## low-k organosilicate glass (SiCOH) with a 1:3 CH3:Si ratio (Si₃₀C₁₀O₅₅H₃₀ supercell), reaction Si-O + H2O → Si-OH + H-O of one molecule with one Si-O bond, in the product state after cleavage of one typical Si–O bond (length 1.6 Å, Si–O–Si angle 164°, Si center bound to 4 O, departing O to 2 Si)
r²SCAN+rVV10 results
remark: the glass is a bond-switching model
interatomic distance from the attacked Si center to the leaving-group O: 3.42 angstrom
d(Si–O) between the attacked atom and the O from the molecule: 1.62 angstrom
distance between the O of the molecule and the transferred H: 1.75 angstrom
distance d(O–H) between the leaving and transferred atoms: 0.97 angstrom

## phosphorus-doped oxide (PSG) with 1 P per 8 Si (Si₃₂P₄O₇₄ cell), reaction Si-O + HCl → Si-Cl + H-O of one molecule with one Si-O bond, unreacted molecule beside one Si–O bond (1.63 Å, chosen for a low saddle-point energy), Si under attack 4-fold coordinated by O, leaving O 2-fold by Si at 137° to the bond
r²SCAN+rVV10 results
remark: the glass is a bond-switching model
interatomic distance from the attacked Si center to the leaving-group O: 1.63 angstrom
d(Si–Cl) between the attacked atom and the Cl from the molecule: 3.52 angstrom
distance between the Cl of the molecule and the transferred H: 1.30 angstrom
distance d(O–H) between the leaving and transferred atoms: 4.05 angstrom